Computed values

r2SCAN+U run on rhombohedral SrBiMnFeO₆ (R3) finished: bulk modulus = 155 GPa
r²SCAN run on β-K2SO4-type Ba₂SiO₄ finished: bulk modulus = 80 GPa
r²SCAN run on FeNiGe (Cmcm) finished: bulk modulus = 170 GPa
r²SCAN run on orthorhombic La₂Fe₄AlSi₃ (Amm2) finished: bulk modulus = 90 GPa
r²SCAN run on TiVN2 (I41/amd) finished: bulk modulus = 278 GPa
r²SCAN run on Ti2Ta5Mn (Pn-3m) finished: bulk modulus = 163 GPa
r2SCAN+U run on cubic Fe₃ScO₆ (Ia3̄) finished: bulk modulus = 198 GPa
r²SCAN run on tetragonal ThCr₂Si₂ (I4/mmm) finished: bulk modulus = 116 GPa
r²SCAN run on tetragonal RuAl₃ (P4₂/mnm) finished: bulk modulus = 123 GPa
r2SCAN+rVV10 run on tetragonal Sr₄As₂Te (I4̄2d) finished: bulk modulus = 39 GPa
r2SCAN+rVV10 run on rhombohedral Ta₂Mo₂O₁₁ (R3̄m) finished: bulk modulus = 55 GPa
DFT-LDA run on tetragonal Ti₂RuCu₂ (I4/mmm) finished: bulk modulus = 204 GPa
r2SCAN+U run on monoclinic Ni₂P₂O₇ (Cc) finished: bulk modulus = 126 GPa
r2SCAN+U run on monoclinic Lu₄Cu₄O₉ (P2₁/m) finished: bulk modulus = 131 GPa
r2SCAN+rVV10 run on cubic In₄Sb₃As (P4̄3m) finished: bulk modulus = 49 GPa
r²SCAN run on tetragonal CoNiPt₂ (P4/mmm) finished: bulk modulus = 228 GPa